Computed values

crystal; space group; system; functional; result
PbGe₃SSe₃; Pm, no. 6; -; rev-vdW-DF2; mean atomic volume 24.1 A^3/atom
Na₂O; Pn-3m, no. 224; under an applied pressure of 2 GPa; revTPSS; calculated Eg (direct) 0.794 eV
RuNbN2; P2/m; -; DFT-LDA; average distance from the Ru site to its 6 nearest neighbors 2.125 angstrom
Be₃CdS₃Se; R3m, no. 160; lattice parameters set to Be₃ZnS₃Se values; DFT (PBEsol); conduction-band effective mass 0.38 mₑ